DFT results

| formula | symmetry | case | functional | remark | result |
|---|---|---|---|---|---|
| Ti2ZrAl6 | P6/mmm | - | HISS | - | density of states within about 0.2 eV of the Fermi energy 0.478 states/eV per atom |
| CuMo | P2$_{1}$/m, No. 11 | - | MS-PBEl | doubtful: it includes the strain energy of another functional's geometry | E$_{f}$ 0.18 eV per atom |
| B$_{2}$Nb$_{3}$ | P4/mbm, No. 127 | - | PBEsol | - | volume per atom 12.4 Å3/atom |
| BaIn$_{2}$LaZn$_{2}$ | P-3m1, No. 164 | - | HSE06 | - | calculated band-gap energy 0.00 eV |
| AgCu$_{2}$SbTe$_{4}$ | I-42m, No. 121 | - | PET-MAD-S 1.6 (machine-learned potential) | - | modulus of rigidity (Hill average) 9.47 GPa; VRH-averaged elastic modulus E 26.59 GPa; elastic stiffness constant C$_{11}$ 53.62 GPa; elastic stiffness constant C$_{12}$ 43.77 GPa; elastic stiffness constant C$_{13}$ 40.55 GPa; elastic stiffness constant C$_{33}$ 54.32 GPa |
| Hf2TaC2N | I4mm | - | EV93 | - | density of states within about 0.2 eV of the Fermi energy 0.253 states/eV per atom; direction-averaged Drude plasma frequency 6.299 eV; in-plane Drude plasma frequency 7.026 eV; ω$_{p}$ ∥ c 4.506 eV; mean ρ$_{0}$ × λ over crystal directions 10.63 10⁻¹⁶ Ω m²; in-plane ρλ product 8.832 10⁻¹⁶ Ω m² |
| Ca2Pd4SiGeSb2 | Amm2 | on the lattice of Ca2Pd4SiGeAs2 | PBEsol | - | density of states within about 0.2 eV of the Fermi energy 0.410 states/eV per atom |
| CaCo$_{2}$SbSi | Fmm2, No. 42 | - | SCAN+rVV10 | - | density of states within about 0.4 eV of the Fermi energy 0.552 states/eV per atom |
| Ga$_{2}$STe$_{2}$ | Imm2, No. 44 | - | PET-OMAD-S (machine-learned potential) | without LO-TO splitting | highest Γ-point phonon frequency 353 cm^-1 |
| CHfZr$_{3}$ | Pm-3m, No. 221 | - | AM05 | - | density of states within about 0.2 eV of the Fermi energy 1.181 states/eV per atom |
| Cu$_{2}$GeHgS$_{2}$Te$_{2}$ | Fmm2, No. 42 | - | r2SCAN+SOC | - | density of states within about 0.2 eV of the Fermi energy 0.058 states/eV per atom |
| GaVO$_{4}$ (gallium vanadate) | Cmcm, No. 63 | - | r2SCAN | - | harmonic mean of the directional hole effective masses 1.797 m_e; modulus of rigidity (Hill average) 63.10 GPa; VRH-averaged elastic modulus E 159.3 GPa; polycrystalline Poisson's ratio ν (Hill average) 0.263; longitudinal sound velocity v$_{l}$ (polycrystalline) 6.649 km/s |